We ran DFT (r2SCAN) on AlC2TiV2 (space group #194) and found that its cell volume per atom is 11.3 Å3/atom.
When beta-arsenic telluride (+1.6% strain applied along the [0001] axis) is calculated with HSE06+D3, the calculated minimum vertical band gap is 0.519 eV. In the lab, unstrained As2Te3 (C2/m) shows a band gap of 1.0 eV (298 K).
When tetragonal LaVO4 (space group I41/amd) is calculated with DFT (r2SCAN) (remark: doubtful), the direction-averaged hole mass mh (harmonic mean) is 1.566 mₑ.
When B2 HfIr (space group #221) is calculated with DFT (r2SCAN), the D_calc is 17.72 g/cc, the mean nearest-neighbor separation is 2.826 Å, the unit-cell edge length a is 3.263 Å and the average of the 8 shortest interatomic distances from the Hf site is 2.826 Å. Experimentally, it has a = 3.21 Å (CsCl type).